DFT results

Compound  Symmetry  Method  Bulk modulus K [GPa]  measured
Th₂Ir₂O₇  Fd-3m  r2SCAN  222  -
CsNi27Ge9Te18  R3m  r2SCAN+rVV10  24  -
Ni2SiP  Pbca  r2SCAN  174  -
Ca₂La₂AlSi₃  Imm2  PBEsol  60  -
LuY₉Co₈Al₆  Pm  r2SCAN  70  -
Mg₆SbPN₂  Fm-3m  r2SCAN  92  -
Pd₃Te  I4/mmm  r2SCAN  43  -
Fe4C13O12S4  P-1  r2SCAN+rVV10  10  -
hexagonal close-packed rhodium  -  r2SCAN  282  Rh (Fm-3m): bulk modulus = 267 GPa (polycrystal, 298 K)
NiAlCrGeO₆  R3  r2SCAN+U  230  -
W₄Si₈O₂₇  P4  r2SCAN  58  -
Ca4Sc3Ir2O4  I4/mmm  r2SCAN  124  -
Nb₂CoAl₃  Pmna  r2SCAN  165  -
hafnium oxysulfide (HfOS)  P4/nmm  r2SCAN  187  -
PaGa3  P63/mmc  r2SCAN  108  -
Sn₃NbOF₁₁  P1  r2SCAN  18  -
KPd₂  P6₃/mmc  r2SCAN  68  -
Mo36N19  Cm  r2SCAN  322  -
Be₂BO₂(BO₃)  Ima2  r2SCAN  147  -
zinc-blende GeSi  F-43m  r2SCAN+rVV10  86  -
Sr2La2As3  R-3m  r2SCAN+rVV10  30  -
NdBeB₂ON₃  P31c  r2SCAN  210  -
Sr₃Ni₃GeP₂  Cmc2₁  r2SCAN  74  -
Tl₆HgMoP₈O₁₆F₁₆  C2/m  r2SCAN+rVV10  20  -
Sr₂FeO₃F  P4/nmm  r2SCAN+U  109  -
pyrochlore Y2Hf2O7  Fd-3m  r2SCAN+U  182  -
La₆GeTe₇  P2₁  r2SCAN+rVV10  56  -
Li3Ti3Ta5Ir8Si8  R3m  r2SCAN  210  -
Sc3Hf2B4N3  P63/mmc  r2SCAN  229  -
LiGeO₂F  P2₁/m  r2SCAN+rVV10  159  -
Mg2SnSe2I2  R-3m  r2SCAN+rVV10  29  -
BaMg₄Ga  Pmma  r2SCAN  30  -